formula  symmetry  functional  remark  mh* (harmonic average over directions) [mₑ]
ScBiO2S  P4mm  BEEF-vdW  doubtful  0.726